Calculations on In5AlP6 (space group Pmm2) with r²SCAN yield a harmonic mean of the directional hole effective masses of 0.229 mₑ.
Calculations on 3R-tantalum disulfide (space group R3m) (-2% [0001] uniaxial strain) with HSE06+D3(BJ) yield a lowest optical phonon frequency at Γ (imaginary shown as negative) of 251.2 cm-1.